With r²SCAN, we obtain for N₁₇O₇SbZr₁₅ in #1 a bulk modulus of 208 GPa. With r²SCAN, we obtain for As₂Pd₂Sr in #139 a volume of 19.9 Å³/atom. Calculations on double perovskite Sr2AlTaO6 in Fm-3m with HSE06 yield a calculated least direct gap of 5.23 eV. Calculations on O₆WZn₃ in #205 with r²SCAN yield a mean surface energy of the equilibrium shape of 0.78 J/m², a share of the equilibrium shape on its main form of face of 39 %, a flatness of the equilibrium shape of 1, an elongation of the equilibrium shape of 1, a sphericity of the equilibrium shape of 0.97 and a formation energy of a 5 nm particle of -1.797 eV per atom. With r2SCAN+rVV10, we obtain for In₃Mg₄S₁₆Sc₅ in #166 a formation energy of -1.69 eV/atom. With r²SCAN, we obtain for fcc nickel a shear modulus of 108 GPa and a Young's modulus of 279 GPa. When it is measured, the shear modulus is 73 GPa and the Young's modulus is 207 GPa. Calculations on the (130) surface of SmNi4Si in Cmmm (no spin) with r²SCAN yield a surface energy of 1.99 J/m2. With r2SCAN+rVV10, we obtain for CsPt4Ga3 in P4/mmm a formation energy of -0.47 eV/atom. Calculations on cadmium metaarsenate in #193 with r2SCAN+rVV10 yield a shear modulus of 62 GPa and a Young's modulus of 164 GPa. With r²SCAN, we obtain for As₂CaIn₂ in #194 a net magnetic moment of 0.00 μB/atom. Calculations on Co₃IO₁₂Sr₄ in #148 with r2SCAN+U yield a net magnetic moment of 0.00 μB/atom. With HSE06, we obtain for YPdSb in P63mc a calculated band gap of 0.00 eV. Calculations on the (100) surface of K3Ca12Bi4Se3Br9 in Pm-3n with r²SCAN yield a surface energy of 0.33 J/m2. With HSE06, we obtain for Cu2ZnSnSe3S in P1 a calculated least direct gap of 0.91 eV and a calculated band gap with spin-orbit coupling of 0.86 eV. Experiment gives Cu2ZnSn(S0.25Se0.75)4 (alloy, kesterite, I-4) an optical gap of 1.1 eV (film, solar cell absorber, S/(S+Se) ratio by EDS, external quantum efficiency). With an estimate of Ce³⁺'s light (r2SCAN+U ΔSCF and a learned potential's force constants, scaled to measurement), we obtain for AlLaO₅Sr₂ in #46 an estimated energy of Ce³⁺'s 5d-4f emission of 2.51 eV. With HSEsol, we obtain for GeSe₄Sn₃ in #26 a calculated least direct gap of 1.10 eV, a calculated band gap with spin-orbit coupling of 0.89 eV, a density of 6.12 g/cm³ and an energy above competing phases of 12 meV/atom.